DFT results

formula & symmetry & method & remark & ΔH$_f$ [eV/atom] & expt. \\
\hline
Sn$_2$SSe$_3$ & P3m1 & PBE+D3(BJ) & - & -0.41 & - \\
MgZn2Te3 & P3m1 & PBE & - & -0.59 & - \\
MnNaP & P4/nmm & r2SCAN & doubtful & -0.48 & - \\
SrNb3O6 & R3m & r2SCAN & doubtful: it includes the strain energy of another functional's geometry & -2.41 & - \\
ZnSiN2 & P-6m2 & PBEsol+D3(BJ) & doubtful: it includes the strain energy of another functional's geometry & 0.37 & - \\
CoIrRuW & Pmmm & PBEsol & - & -0.16 & - \\
SiC & P3m1 & r2SCAN & - & -0.36 & SiC (3C, F-43m): formation enthalpy = -62.7 kJ/mol (298 K) \\
antiperovskite AlLa$_3$C & - & PBEsol & - & -0.17 & - \\